| formula | symmetry | case | method | result |
|---|---|---|---|---|
| Ta2AuNiCu2In2 | P-4m2 | - | r2SCAN+rVV10 | density of states within about 0.2 eV of the Fermi energy 0.482 states/eV per atom |
| PbCd2SeTe2 | I4/mmm | - | DFT (LDA) | density of states within about 0.2 eV of the Fermi energy 0.331 states/eV per atom |
| Al3Y3AgCuZn | P-6 | - | DFT (r2SCAN) | density of states within about 0.2 eV of the Fermi energy 0.481 states/eV per atom |
| Pb2Cr3As2O2 | I-4m2 | -1% biaxial strain in the (001) plane | DFT (LDA) | density of states within about 0.2 eV of the Fermi energy 0.674 states/eV per atom; spin polarization P close to the Fermi level 45.10 %; largest atomic spin magnetic moment 2.980 Bohr magnetons |